First-principles data

* corundum (Al2O3), F_O-O_i: HSE06 (remark: F_O–O_i(0) has rearranged away from the named sites; F_O–O_i(-1) has rearranged away from the named sites) metastable (0/−) charge transition level above the VBM 2.05 eV, metastable (0/−) charge transition level below the CBM 6.06 eV
* B1 MgO, B_Mg-N_O: r2SCAN metastable (3+/2+) charge transition level above the VBM 0.87 eV, metastable (2+/+) charge transition level above the VBM 0.12 eV, metastable (+/0) charge transition level above the VBM 0.48 eV, metastable (0/−) charge transition level above the VBM 5.43 eV, metastable (−/2−) charge transition level above the VBM 5.36 eV
* HfZrO4 (space group Pc), La on Zr's site next to Sr on Hf's site, an ordered alloy: HSE06 metastable (−/2−) charge transition level above the VBM 1.83 eV, metastable (−/2−) charge transition level below the CBM 3.75 eV, metastable (2−/3−) charge transition level above the VBM 1.05 eV, metastable (2−/3−) charge transition level below the CBM 4.53 eV
* monoclinic HfO2, Ba_Hf-Sc_Hf: HSE06 metastable (2−/3−) charge transition level above the VBM 2.09 eV, metastable (2−/3−) charge transition level below the CBM 3.60 eV
* α-quartz SiO2 (space group #154), V_Si center: HSE06 metastable (0/−) charge transition level above the VBM 4.34 eV, metastable (0/−) charge transition level below the CBM 3.44 eV
* monoclinic ZrO2 (space group P21/c), Y on Zr's site next to Y on Zr's site: r2SCAN metastable (0/−) charge transition level above the VBM 0.49 eV, metastable (−/2−) charge transition level above the VBM 0.20 eV
* beta-Ga2O3 (space group C2/m), S on O's site next to Sn on Ga's site: r2SCAN (remark: S_O–Sn_Ga(+5) may not be converged) metastable (5+/4+) charge transition level above the VBM 0.42 eV
* rutile GeO2 (space group P42/mnm), vacancy of Ge next to interstitial H: r2SCAN (remark: the host may rearrange around v_Ge–H_i(0); v_Ge–H_i can rearrange into a lower defect) metastable (0/−) charge transition level above the VBM 0.27 eV